DFT results

Compound & Symmetry & Case & Functional & Remark & Result & expt. \\
\hline
Zr2Si & I4/mcm & - & r²SCAN & - & ΔEf -0.8 eV per atom & formation enthalpy -210 kJ/mol (298 K) \\
Ba2Pt3O8 & C2/m & - & r²SCAN & - & bulk modulus 116 GPa & - \\
CdTe3 & P-3m1 & (11-22) surface & r²SCAN+rVV10 & perhaps lowered by a distortion & surface energy γ 0.1 J/m^2 & - \\
Ga15Al16Si2As31 & R3m & (11-20) surface & r²SCAN & - & surface energy γ 0.9 J/m^2 & - \\
Ti4Cu15O & P-3 & spin-unpolarized & r²SCAN & - & calculated band gap 0.0 eV & - \\
Fe7Pd3 & P-1 & - & r²SCAN & - & total magnetic moment per atom 2.1 Bohr magnetons per atom & - \\
YCuO2 & C2/m & - & r²SCAN+U & - & mean atomic volume 16 Å³/atom & - \\
Sr3SiO5 & P4/ncc & (1 0 1)-oriented surface & r²SCAN & - & surface energy γ 1.0 J/m^2 & - \\
ScBO3 & C2/c & - & r²SCAN & - & formation energy ΔEcp relative to the most competing phases 24 meV/atom & - \\
CaIr2SiAs & P4/nmm & - & r²SCAN & - & mean atomic volume 17 Å³/atom & - \\
Pd5RhTe4 & P1 & - & r²SCAN & - & rigidity modulus 32 GPa; modulus of elasticity in tension 86 GPa & - \\
Mg3BN3 & P63/mmc & (21-30) surface & r²SCAN & - & surface energy γ 1.2 J/m^2 & - \\
Li4Hg29Mn2Se32 & Cmm2 & - & r²SCAN+rVV10 & - & bulk modulus 49 GPa & - \\
ZrZnAlGe & Pmmm & - & r²SCAN & - & mean atomic volume 17 Å³/atom & - \\
TlFe(BO3)2 & R-3 & - & r²SCAN+U & - & total magnetic moment per atom 0.0 Bohr magnetons per atom & - \\
Os3Te2Se6 & R-3 & - & r²SCAN & the magnetic order is undecided & total magnetic moment per atom 0.0 Bohr magnetons per atom & - \\